Within r2SCAN+rVV10, (NH₄)₂ZnF₄ (space group P2₁/c) is found to have a magnitude of e²qQ/h at the Zn site of 4.25 MHz and a highest nuclear quadrupole resonance frequency of zinc of 1.25 MHz.